DFT (r2SCAN) predicts that Ba₃HfTi₂O₉ (space group P4/mmm) (remark: doubtful: it includes the strain energy of another functional's geometry) has a formation energy per atom of -3.50 eV atom⁻¹.
SevenNet-0 (machine-learned potential) gives HfNbTi₂O₈ (space group Pmmm) (-1% isotropic strain within the (001) plane) an energy relative to the unstrained structure of 3.364 meV per atom and an average of the two in-plane principal stresses (tension taken as positive) of -4.735 GPa.
DFT (PBE) predicts that AuAgSn₂ (space group P3̄m1) (same cell size and shape as AuInSn₂) has a ⟨d_NN⟩ of 2.972 Å and a mean Ag-site bond distance (CN = 8) of 3.162 Å.
BLYP gives Si3Fe (space group Fm-3m) a calculated E_g of 0.00 eV.
r2SCAN+rVV10 predicts that a two-dimensional crystal of lithium aluminum chloride has a conduction band minimum below the vacuum level of 2.67 eV.
DFT (PBEsol) gives GdCuSn (space group P6₃mc) (under uniaxial strain of +1% in the [11̄00] direction) (remark: doubtful) a density of states N(E) averaged over approximately E_F ± 0.2 eV of 0.204 states/eV per atom and a spin polarization near E_F of 28.92 %.
DFT (PBE) predicts that TaRuNi₂ (space group P4/mmm) has a volume per atom of 13.2 Å3/atom.
DFT (PBEsol) predicts that PdNiCo₂Sn₄ (space group P3̄m1) has a calculated E_g of 0.00 eV.